Calculated properties

SrCoSi (P4/nmm) by r2SCAN+rVV10 => shear modulus 31.9 GPa, Young's modulus 76.9 GPa, Poisson's coefficient ν 0.21, ρ 4.30 g/cc, bulk modulus −V(∂P/∂V) 36.7 GPa, universal elastic anisotropy index 2.3
Sc2Zr (C2/c, monoclinic) by r2SCAN meta-GGA => shear modulus 37.0 GPa, Young's modulus 93.5 GPa, Poisson's coefficient ν 0.26, ρ 4.15 g/cc, bulk modulus −V(∂P/∂V) 66.1 GPa, universal elastic anisotropy index 0.05
skutterudite CoAs3 (Im-3) by r2SCAN meta-GGA => shear modulus 97.1 GPa, Young's modulus 231 GPa, Poisson's coefficient ν 0.19, ρ 6.83 g/cc, bulk modulus −V(∂P/∂V) 124 GPa, universal elastic anisotropy index 0.05; vs measured: density = 6.5 g/cm³ (skutterudite, from specific gravity), bulk modulus = 101 GPa (skutterudite)
C10H8CoN6O4S2 (P-1, triclinic) by r2SCAN+rVV10 => shear modulus 8.6 GPa, Young's modulus 22.6 GPa, Poisson's coefficient ν 0.31, ρ 1.97 g/cc, bulk modulus −V(∂P/∂V) 18.8 GPa, universal elastic anisotropy index 2.0
Nb2VB4 (Immm) by r2SCAN meta-GGA => shear modulus 211 GPa, Young's modulus 505 GPa, Poisson's coefficient ν 0.20, ρ 6.71 g/cc, bulk modulus −V(∂P/∂V) 277 GPa, universal elastic anisotropy index 0.07
ScIr6Al5 (Immm, orthorhombic) by r2SCAN meta-GGA => shear modulus 120 GPa, Young's modulus 308 GPa, Poisson's coefficient ν 0.28, ρ 13.3 g/cc, bulk modulus −V(∂P/∂V) 237 GPa, universal elastic anisotropy index 0.11
SmMnSi2 (Cmcm, orthorhombic) by r2SCAN meta-GGA => shear modulus 70.5 GPa, Young's modulus 167 GPa, Poisson's coefficient ν 0.19, ρ 6.05 g/cc, bulk modulus −V(∂P/∂V) 88.4 GPa, universal elastic anisotropy index 0.22
Ni6Zn2B (Fm-3m, cubic) by r2SCAN meta-GGA => shear modulus 64.1 GPa, Young's modulus 174 GPa, Poisson's coefficient ν 0.35, ρ 8.55 g/cc, bulk modulus −V(∂P/∂V) 197 GPa, universal elastic anisotropy index 0.32
Ba2AgPtO6 (I4/m, tetragonal) by r2SCAN meta-GGA => shear modulus 30.8 GPa, Young's modulus 83.7 GPa, Poisson's coefficient ν 0.36, ρ 7.71 g/cc, bulk modulus −V(∂P/∂V) 101 GPa, universal elastic anisotropy index 0.48
CrMn5Co2 (I4/mmm, tetragonal) by r2SCAN meta-GGA => shear modulus 79.0 GPa, Young's modulus 191 GPa, Poisson's coefficient ν 0.21, ρ 7.21 g/cc, bulk modulus −V(∂P/∂V) 109 GPa, universal elastic anisotropy index 1.6
CaCuAl3 (I4mm) by r2SCAN meta-GGA => shear modulus 42.6 GPa, Young's modulus 107 GPa, Poisson's coefficient ν 0.26, ρ 3.24 g/cc, bulk modulus −V(∂P/∂V) 73.7 GPa, universal elastic anisotropy index 0.46
BaTeSe3 (Pnma, orthorhombic) by r2SCAN+rVV10 => shear modulus 15.0 GPa, Young's modulus 38.4 GPa, Poisson's coefficient ν 0.28, ρ 5.33 g/cc, bulk modulus −V(∂P/∂V) 28.3 GPa, universal elastic anisotropy index 0.83